TlRuOCl4, neutral V_Ru in a sheet, 28-atom cell
functional: r²SCAN
work function: 7.04 eV

In2ZrTe3 in C2/m, (010) surface, 6.4 Å film
functional: HSE
ionization energy: 4.64 eV

Sb3O4Cl in P2/c, no. 13
functional: RS-DDH
calculated widest gap near the Fermi level: 4.470 eV
calculated gap between filled and empty levels: 4.470 eV

GaIn7P3As5 in P1, no. 1, neutral Ga_As (site 4 of 5), 32-atom cell, from the pure elements
functional: mBEEF
remark: doubtful: it includes the strain energy of another functional's geometry
defect formation energy: 2.15 eV

GaCu4Ca2Si3 in P-4m2, no. 115, neutral V_Ca, 30-atom cell, from the pure elements
functional: HSE
remark: doubtful: it includes the strain energy of another functional's geometry
defect formation energy: 3.74 eV

(100)-oriented CuPd6Fe2 surface in Fmmm, no. 69, 3.9 Å film
functional: HSE
density of states within about 0.2 eV of the Fermi level: 0.357 states/eV per atom
spin polarisation near the Fermi level: -14.50 %
largest spin moment on one atom: 3.720 μB

(11-20)-oriented AlCoTi2 surface in R3m, no. 160, 5.7 Å film
functional: MACE-MPA-0 (machine-learned potential)
surface energy: 1.52 J/m2

Au2SnF8 in P-1, no. 2, 2D slab, 2 layers
functional: HISS
remark: doubtful
hole mass (harmonic mean over directions): 5.194 m_e